First-principles data

Formula & Space group & Case & Functional & Remark & Result \\
\hline
β-Si₃N₄(0001) (6.0 NH₂/nm², 6.0 NH/nm²) & - & N atom (in Cl2H2HfN; bonded to 2 H and Hf; accepting an H bond from N) of the adsorbed product of the step N-HfCl3* + NH3 → N-HfCl2(NH2)* + HCl (earlier: HfCl4 binds at N-H and loses Cl as HCl), adsorbed at a surface density of 0.67 × 10¹⁴ per cm² & r²SCAN on r²SCAN+rVV10 geometries & the product may have lower forms & ground-state QTAIM charge of N -1.37 e; N Bader charge (core-hole state, incl. hole charge) -1.26 e; Bader electron gain ΔN of the adsorbate in response to core ionization (overestimates the transferred charge) 0.22 \\
ruthenium (0001) bearing a complete H adlayer in the fcc positions & - & N atom (bonded to 2 H and C, and to Ru of the surface) of intact adsorbed BuNH2, adsorbed at a surface density of 0.99 × 10¹⁴ per cm² & r²SCAN on r²SCAN+rVV10 geometries & - & ground-state QTAIM charge of N -1.17 e; N Bader charge (core-hole state, incl. hole charge) -1.24 e; Bader electron gain ΔN of the adsorbate in response to core ionization (overestimates the transferred charge) 0.37 \\
α-cristobalite SiO2(101) with 4.9 single silanols per nm² & - & N atom (in C6H19AlN3; bonded to 2 C and Al) of reacted Al(NMe2)3 (turned into C6H19AlN3 (with H from the slab, on O)), coverage 0.61 per nm² & r²SCAN on r²SCAN+rVV10 geometries & other products may be lower & ground-state QTAIM charge of N -1.51 e; N Bader charge (core-hole state, incl. hole charge) -1.29 e; Bader electron gain ΔN of the adsorbate in response to core ionization (overestimates the transferred charge) 0.07 \\
hydroxylated (1̄11) surface of monoclinic HfO₂ with 2.3 terminal and 2.3 bridging OH groups per nm² & - & N atom (in C8H20HfN2; bonded to 2 C and Hf) of the adsorbed product of the step O-H* + O-Hf(NEt2)3* → (O)2Hf(NEt2)2* + HNEt2 (earlier: Hf(NEt2)4 binds at O-H and loses NEt2 as HNEt2), adsorbed at a surface density of 0.76 × 10¹⁴ per cm² & r²SCAN on r²SCAN+rVV10 geometries & the product may have lower forms & ground-state QTAIM charge of N -1.29 e; N Bader charge (core-hole state, incl. hole charge) -1.19 e; Bader electron gain ΔN of the adsorbate in response to core ionization (overestimates the transferred charge) 0.21 \\
wurtzite AlN & P63mc & Ga on Al's site next to interstitial H, charge +1 & r²SCAN & - & Bader charge of one N atom 3.4 Å from the defect center -2.40 e; Bader charge of one N atom 3.5 Å from the defect center -2.40 e; ⟨q_Bader⟩ over 4 Al atoms at 4.0 Å from the defect centre 2.41 e; Bader charge of one Al atom 4.5 Å from the defect center 2.41 e; Bader charge of one N atom 4.8 Å from the defect center -2.46 e; Bader charge of one Al atom 5.0 Å from the defect center 2.41 e \\